Calculated properties

Within DFT (PBEsol), the (11-20) face of MnIr3 in P-6m2 (slab thickness = 4.0 Å) is found to have an electronic density of states near the Fermi level (within about 0.2 eV) of 1.338 states/eV per atom, a spin polarization near the Fermi level of 4.92 % and a maximum local spin moment of 2.342 μ_B.
Within PBEsol+D3(BJ), the (0001) face of Au in R-3m (slab thickness = 4.8 Å) is found to have an electronic density of states near the Fermi level (within about 0.2 eV) of 0.313 states/eV per atom.
The (100) face of La2Ni2In in P4/mbm (slab thickness = 7.5 Å) was studied in DFT (PBEsol), where its electronic density of states near the Fermi level (within about 0.2 eV) equals 0.730 states/eV per atom.
Within r²SCAN+SOC, the (100) face of β-MoGe2 in I4/mmm (slab thickness = 4.9 Å) is found to have an electronic density of states near the Fermi level (within about 0.2 eV) of 0.507 states/eV per atom.